* NiMnO2 in Pmma: r2SCAN+U atomic volume 10.1 Å3/atom